RbCrVCl6 (space group P-31c), +1.5% biaxial strain in the (0001) plane by r2SCANh → largest spin moment on one atom 3.050 μB
CoCu2I4 (space group Fmm2) by HSE06 → largest spin moment on one atom 2.561 μB, median energy of the optical transitions 7.754 eV
H4CuO2F2 (space group C2/m) by r2SCAN+rVV10 → largest spin moment on one atom 0.764 μB, median energy of the optical transitions 13.44 eV [measured: ordered moment 0.8 μB (for Cu, neutron diffraction)]
RuNb2Cr2N5 (space group Imm2) by HSE12 → largest spin moment on one atom 2.464 μB
GdKO2 (space group R-3m) by PBEsol+SOC → largest spin moment on one atom 6.730 μB, largest orbital moment on one atom, in size 0.019 μB
Co5WCr2 (space group Cmmm) by PBEsol (remark: doubtful: two programs disagree under PBEsol) → largest spin moment on one atom 0.214 μB
FePd4Mg5 (space group P4/mmm) by r2SCAN+SOC → largest spin moment on one atom 2.984 μB, largest orbital moment on one atom, in size 0.071 μB
RhCo3Ni2Ga6 (space group I4/mmm), -3% biaxial strain in the (110) plane by PBEsol → largest spin moment on one atom 0.000 μB, energy relative to the unstrained cell 1.864 meV/atom, mean in-plane stress, positive in tension -0.052 GPa